Within DFT (r2SCAN), HfTeO₅ [C2/c] is found to have an average phonon frequency of the Hf atoms of 160 cm^-1, an average phonon frequency of the Te atoms of 280 cm^-1 and an average phonon frequency of the O atoms of 465 cm^-1.

Within r2SCAN+rVV10, low-temperature germanium disulfide [Fdd2] (at 600 K) is found to have a cubic anharmonicity of the forces at classical thermal amplitudes as a percentage of the harmonic term of 22, a percentage contribution of four-phonon processes to the scattering of heat-carrying phonons of 44 and a percentage of κ_lat carried by phonon coherences of 44.